According to GGA-PBEsol, Pt2YSr (Amm2, #38) (with the lattice vectors of CaYPt2) has an electron-phonon coupling constant λ of 0.232 and an electrons' mean free path at 300 K of 11.69 nm.
According to DFT-LDA, Cd2PbS2Te (I-4m2) (on the lattice of Cd2HgS2Te) has a calculated smallest direct gap of 0.700 eV.
According to PET-OMat-S (machine-learned potential), In3PdNi2Ca6 (Cmmm, #65) (remark: doubtful: it relaxed to a cell whose proportions differ from the given one's by over 8%) has a transverse speed of sound in a polycrystal of 2.092 km/s and an elastic Debye temperature of 238.5 K.
At the r²SCAN level, ordered Ba0.5Sr0.5Mg2 (F-43m, #216) shows a volume of 32.7 Å³/atom.
According to r²SCAN, CsIF6 (R-3m) has a calculated smallest direct gap of 4.363 eV.
At the LC-ωPBE level, Tl2SBr2Cl4 (I4/mmm, #139) (remark: doubtful: the cell and its end members may not have kept one structure) shows an energy of mixing from Tl2SCl6 and Tl2SBr6 in the Fm-3m structure of 1.769 meV/atom.
At the PBEsol+DMFT level, InRuBa2O6 (Fm-3m, #225) (+0.5% (111) biaxial strain) (remark: not the ground state) shows a largest lasting moment of a d shell in the paramagnet of 2.375 μB and a largest instantaneous moment of a d shell of 2.684 μB.
At the BEEF-vdW level, La4Sn3PbO4 (I4mm) shows an energy of mixing from LaSnO and LaPbO in the P4/nmm structure of 1.999 meV/atom.
At the WC level, Pt4CrHf (Pmmm, #47) (remark: not the ground state) shows a magnetic moment of 0.31 μB/atom.
According to r2SCAN+rVV10, ordered Hf0.2Zr0.8S0.6Se1.4 (P3m1, #156) (uniaxially strained by +3% along [11-20], zero transverse strain) has a calculated smallest direct gap of 1.035 eV.
At the r2SCAN+D3(BJ) level, ordered SnS1.5Se0.5 (P-3m1, #164) shows a lowest optical phonon at the zone centre (negative if imaginary) of 71.02 cm⁻¹.
At the GGA-PBEsol level, Ga2ZnAuLa (I-4m2, #119) (with the lattice vectors of LaCuZnGa2) shows a resistivity from phonons at 300 K (in the basal plane) of 16.12 μΩ cm, a resistivity from phonons at 300 K (along c) of 12.70 μΩ cm, an electron-phonon coupling constant λ of 0.384 and an electrons' mean free path at 300 K of 9.421 nm.
According to SevenNet-0 (machine-learned potential), In2CaO4 (Fd-3m, #227) (-3.6% (001) biaxial strain) has an energy relative to the unstrained cell of 13.79 meV/atom and a mean in-plane stress, positive in tension of -4.228 GPa.
According to DFT-LDA, CrTi2H2 (I4/mmm, #139) has a formation energy of -0.36 eV/atom.
At the BLYP level, VAgGe (P4/nmm, #129) shows a volume of 18.1 Å³/atom.
At the r²SCAN level, Al2AuAgO4 (P-3m1, #164) (2/2 superlattice) shows a formation energy of -2.18 eV/atom.